Computed values

At the LDA level, a sheet of AlBN2 shows a mean in-plane Young's modulus of the sheet of 151.1 N/m.
At the GGA-PBEsol level, a Ga atom occupying a Ti lattice site (Ga_Ti) in tetragonal titanium sulfide (TiS₂) in I4₁/amd (sublattice concentration 1/8) shows a lattice constant a of 6.822 Å, a lattice constant c of 9.638 Å, a mean distance from the doped site to its 6 nearest neighbours of 2.451 Å and a change in volume per atom of 0.891 %.
At the HSE06@PBE level, a La atom occupying a Lu lattice site (La_Lu) in hexagonal LuH₃O₃ in P6₃ (sublattice concentration 1/4) shows a calculated widest gap near the Fermi level of 5.688 eV and a calculated gap between filled and empty levels of 5.688 eV.
According to PW91, a (11-20)-oriented trigonal Ga₂NP surface in P3m1 (slab thickness = 7.0 Å) has an electron affinity of 4.22 eV.
At the r²SCAN level, the (100) face of tetragonal titanium niobium oxide (TiNbO₄) in P-42₁m (slab thickness = 7.2 Å) (remark: doubtful: it includes the strain energy of another functional's geometry) shows a surface energy of 0.94 J/m2.
According to rev-vdW-DF2, a neutral Te-on-Pt antisite in PtTe2 in P-3m1 (27-atom cell) (remark: doubtful: the cell, or its vacuum, may be too small for this result) has a density of states within about 0.4 eV of the Fermi level of 0.395 states/eV per atom.
At the GGA-PBEsol level, the (100) face of tetragonal gallium aluminum phosphide (Ga₂AlP₃) in I-4m2 (slab thickness = 7.7 Å) shows a calculated band gap of 1.17 eV.
At the GGA-PBE level, CaSr3 in Pm-3m shows a density of states within about 0.2 eV of the Fermi level of 1.264 states/eV per atom and a mean Fermi velocity of 2.870 10⁵ m/s.
According to GGA-PBE, a neutral vacant N site (Va_N) in monoclinic Ge₂N₂O in Cm (supercell of 30 atoms) has a mean outward shift of the defect site's first shell of neighbours of -0.096 Å and a largest shift of a host atom of 0.270 Å.
At the RPBE level, a Sb atom occupying a Se lattice site (Sb_Se) in orthorhombic Zn₃Se₂S in Imm2 (with 25% antimony) shows a calculated widest gap near the Fermi level of 0.538 eV and a calculated gap between filled and empty levels of 0.000 eV.
According to HSE06@PBE, a 2D form of rhombohedral lead tin iodide (PbSnI₆) in R3 (2-layer stack) has an electron affinity of 5.15 eV.
According to revPBE+D3(BJ), the (11-20) face of rhombohedral magnesium mercury zinc telluride (Mg₂HgZn₂Te₅) in R3m (slab thickness = 9.0 Å) has an electron affinity of 3.72 eV.
According to GGA-PBE, L10 NiPt in P4/mmm (remark: doubtful: the cell and its end members may not have kept one structure) has an energy of mixing from Pt and Ni in the Fm-3m structure of -96.71 meV/atom.
According to PBE+rVV10L, orthorhombic cobalt silicide (CoSi) in Pnma has a density of states within about 0.4 eV of the Fermi level of 0.553 states/eV per atom.
According to r²SCAN, Si2CGe in Pmn21 (remark: doubtful: it includes the strain energy of another functional's geometry) has a formation energy of 0.28 eV/atom.
According to GGA-PBEsol, a sheet of HfS2 has an electron affinity of 5.21 eV.
According to PBE+D3(BJ), orthorhombic InAlAsSb in Pmm2 has a shear modulus (Hill average) of 27.56 GPa and a Young's modulus (Hill average) of 70.67 GPa.
According to vdW-DF2, a neutral S vacancy (next to 2 Hf and 1 Zr) in Hf2ZrTiS8 in P2/m (24-atom cell, from the pure elements) (remark: doubtful: it includes the strain energy of another functional's geometry) has a formation energy of 3.74 eV.
According to MACE-MPA-0+D3(BJ) (machine-learned potential), trigonal ZrV₂O₆H₂ in P-3m1 (remark: doubtful: it relaxed to a cell whose proportions differ from the given one's by over 8%) has an elastic constant C44 of 9.04 GPa and a Poisson's ratio (Hill average) of 0.323.
According to GGA-PBEsol, a (010)-oriented orthorhombic Hf₂VCN₂ surface in Imm2 (slab thickness = 6.6 Å) has a magnetic moment of 0.07 μB/atom.
At the PBE+D3(BJ) level, BiSbS3 in Cm shows a lattice constant a of 14.24 Å, a lattice constant b of 3.847 Å, a lattice constant c of 8.844 Å, a density of 5.870 g/cm³, a mean distance to the nearest neighbour of 2.568 Å and a β of the conventional cell of 94.13 °.
According to GGA-PBEsol, the (010) face of orthorhombic magnesium cadmium zinc oxide (MgCdZn₂O₄) in Amm2 (slab thickness = 3.9 Å) has a surface energy of 2.64 J/m2.
At the HSE level, a neutral vacant Sb site (Va_Sb) in trigonal Al₂AsSb in P3m1 (supercell of 36 atoms) shows a calculated widest gap near the Fermi level of 0.685 eV and a calculated gap between filled and empty levels of 0.000 eV.
At the PBE+D3(BJ) level, a sheet of Bi2SeS2 in Pm (1 layer) (remark: doubtful) shows an electron affinity of 5.28 eV.